Simulation summary

1. CdCON$_{2}$H$_{4}$Cl$_{2}$ [No. 2], $\mathrm{V_{Cl}}$ center, 2i site at (0.29, 0.5, 0.68): r2SCAN+rVV10 with HSE06 band edges trap level E$_{t}$ − E$_{v}$ (+/-) 3.17 eV, trap depth E$_{c}$ − E$_{t}$ (+/-) 2.09 eV